First-principles data

Crystal; Space group; Case; Theory; Remark; Result
Sc4Sb2AsTe; #65; -; PET-OMat-S (machine-learned potential); -; formation enthalpy -1.11 eV atom⁻¹
Ca3SnGe2Te6; #1; -; PBEsol; -; volume per atom 30.1 A^3/atom
MgPb2S2Se; I4/mmm; at 8 GPa; r2SCAN50; -; calculated Eg^dir 3.323 eV
La2Ru3Pt; #166; -; r²SCAN; -; lowest zone-center optical phonon frequency (negative if imaginary) 76.08 cm^-1
In4Al3As2Sb5; #160; +1% axial strain in the [0001] direction; r²SCAN; -; volume per atom 30.9 A^3/atom
K2LaBiTe4; #10; -; HISS; -; calculated band-gap energy 2.27 eV
AlBiSe; P21/m; -1.2% uniaxial strain along [010]; rVV10; -; volume per atom 30.5 A^3/atom
Cu2AuIn; #123; -; r²SCAN; -; "calculated density 11.89 g/cm^3; mean nearest-neighbour distance 2.738 angstrom; cell parameter a 4.126 angstrom; unit cell dimension c 3.600 angstrom; average distance from the Cu site to its 12 nearest neighbors 2.798 angstrom"
ZrPtNiGa; #187; -; HSE06; without LO-TO splitting; highest phonon wavenumber at q = 0 (without LO–TO splitting) 234 cm^-1
KInCl3; #146; (0001) in-plane biaxial strain of +1%; GLLB-SC; -; calculated Eg^dir 3.798 eV
Y3Tl3S3TeSe2; #8; -; PBEsol; -; bulk modulus K 44 GPa
SrCaMg4Zn2Sn2; #38; -; PET-MAD-S 1.6 (machine-learned potential); -; bulk modulus K 40 GPa